{"compound": "OH-terminated α-cristobalite SiO2(101) bearing 4.9 single Si–OH groups per square nanometer", "system": "O atom (in CHFeO2; bonded to C and Fe; accepting an H bond from O; one of 2 alike) of the adsorbed product of the step O-Fe(C5H5)* + HCOOH → O-Fe(O2CH)* + CpH (earlier: FeCp2 binds at O-H and loses Cp as CpH), coverage = 0.61/nm2", "method": "r2SCAN on r2SCAN+rVV10 geometries", "remark": "the product may have lower forms", "Q_Bader of O (ground state) [e]": -1.25, "spread of initial-state O 1s binding-energy shifts over like sites (maximum minus minimum) [eV]": 0.06}
{"compound": "hydroxylated (-111) surface of monoclinic HfO2 with 2.3 terminal and 2.3 bridging OH groups per nm²", "system": "surface O atom (bonded to 3 Hf, and to Zr of the adsorbate; 1.4 Å below the adsorbate-free surface's top heavy atom) beside the adsorbed product of the step O-H* + O-Zr(NMe2)3* → (O)2Zr(NMe2)2* + HNMe2 (earlier: Zr(NMe2)4 binds at O-H and loses NMe2 as HNMe2), coverage = 0.76/nm2", "method": "r2SCAN on r2SCAN+rVV10 geometries", "remark": "the product may have lower forms", "Q_Bader of O (ground state) [e]": -1.35, "atoms-in-molecules (AIM) charge on O with the core vacancy present and its charge counted [e]": -0.82}
{"compound": "HfZrO4", "space_group": "Pc", "system": "Mg on Hf's site next to Ti on Hf's site, polar orthorhombic phase, Hf and Zr in alternate (001) planes, charge 0", "method": "DFT (r2SCAN)", "atoms-in-molecules (AIM) charge of one oxygen atom 3.0 Å from the defect's center [e]": -1.35, "atoms-in-molecules (AIM) charge of one oxygen atom 3.1 Å from the defect's center [e]": -1.31, "q_Bader(O) for one atom 3.2 Å from the defect center (lower of 2 distinct values at this distance) [e]": -1.31, "net Bader charge of one oxygen atom located 3.2 Å from the center of the defect, for the higher-valued of 2 kinds of site there [e]": -0.78, "atoms-in-molecules (AIM) charge of one oxygen atom 3.6 Å from the defect's center [e]": -1.23, "atoms-in-molecules (AIM) charge of one oxygen atom 3.8 Å from the defect's center [e]": -1.35}
{"compound": "monoclinic ZrO2", "space_group": "P21/c", "system": "Nb on Zr's site next to Sr on Zr's site, charge -1", "method": "DFT (r2SCAN)", "atoms-in-molecules (AIM) charge of one oxygen atom 4.0 Å from the defect's center [e]": -1.32, "atoms-in-molecules (AIM) charge of one oxygen atom 4.2 Å from the defect's center [e]": -1.36, "atoms-in-molecules (AIM) charge of one oxygen atom 4.3 Å from the defect's center [e]": -1.34}